Calculated properties

| crystal | space group | system | functional | result |
|---|---|---|---|---|
| trigonal HfZrCrN3 | P3m1 | - | r2SCAN | density of states within about 0.4 eV of the Fermi level 0.255 states/eV per atom; largest spin moment on one atom 2.387 μB |
| TaNbAl4 | P2 | on the lattice of TaNbSi4 | PBEsol | density of states within about 0.4 eV of the Fermi level 0.742 states/eV per atom |
| W2Sn2S5Te3 | P3m1 | +1% biaxial strain in the (0001) plane, other dimensions held | rev-vdW-DF2 | density of states within about 0.4 eV of the Fermi level 0.262 states/eV per atom; energy relative to the unstrained cell 2.263 meV/atom; mean in-plane stress, positive in tension 1.641 GPa |
| tetragonal CoMn | P4/mmm | - | LAK | density of states within about 0.4 eV of the Fermi level 0.590 states/eV per atom; spin polarisation near the Fermi level -29.92 %; largest spin moment on one atom 3.932 μB |
| cubic W2CsS6 | Fd-3m | - | AM05 | density of states within about 0.4 eV of the Fermi level 0.477 states/eV per atom |
| cubic Os2KS6 | Fd-3m | - | r2SCAN+rVV10 | density of states within about 0.4 eV of the Fermi level 0.805 states/eV per atom |
| Y2CoGa8 | P4/mmm | +1% uniaxial strain along [001] | PBE | density of states within about 0.4 eV of the Fermi level 0.365 states/eV per atom; energy relative to the unstrained cell 0.704 meV/atom; uniaxial stress, positive in tension 1.244 GPa |
| Hf4AuCuAl6 | C2/m | - | PBEsol | density of states within about 0.4 eV of the Fermi level 0.648 states/eV per atom |
| TaW3S7Se | P3m1 | +4.5% shear strain between [1-100] and [0001] | r2SCAN | density of states within about 0.4 eV of the Fermi level 0.169 states/eV per atom |
| tetragonal Cu3YBa2O8 | P4/mmm | under biaxial strain of -2% in the (001) plane | PBE | density of states within about 0.4 eV of the Fermi level 0.492 states/eV per atom; mean in-plane stress, positive in tension -6.578 GPa |
| orthorhombic Cu2LiF5 | Cmcm | +2.4% [001] uniaxial strain | PBEsol | density of states within about 0.4 eV of the Fermi level 0.400 states/eV per atom; spin polarisation near the Fermi level -81.03 %; largest spin moment on one atom 0.718 μB; energy relative to the unstrained cell 1.802 meV/atom; uniaxial stress, positive in tension 1.977 GPa |
| trigonal Zr2SSe2Te | P3m1 | -2% [1-100] uniaxial strain | PBE+D3(BJ) | density of states within about 0.4 eV of the Fermi level 0.472 states/eV per atom; energy relative to the unstrained cell 2.003 meV/atom; uniaxial stress, positive in tension -1.024 GPa |